| Crystal | Symmetry | System | Theory | Remark | Result |
|---|---|---|---|---|---|
| hafnium molybdenum iron antimonide (HfMoFe2Sb2) | R3m | (11-20) slab, 4.2 Å thick film | DFT (PBE) | doubtful: it includes the strain energy of another functional's geometry | specific surface energy 1.69 J/m² |
| TiAl3-type Ga3Nb | - | (100) slab, 7.5 Å thick film | DFT (PBE) | - | computed E_g 0.00 eV |